First-principles data

Compound; Case; Theory; Remark; Energy (enthalpy) relative to AbBcA BaCcB stacking [meV per unit cell]
a bilayer of α-In2Se3-type In2S3 (fourfold side up) on α-In2Se3-type In2S3 (fourfold side down) midway between AbBcA BaCcB and AbBcA CbAaC stacking; under a vertical pressure of 4 GPa, sites lettered from the bottom, anions in capitals; HSE06-D3(BJ) on r²SCAN+rVV10 geometries; "not checked against measurements; a layer's own planes slip at some shifts, so it may keep its form only by symmetry; sensitive to the layer spacing, which this method didn't relax"; 73.89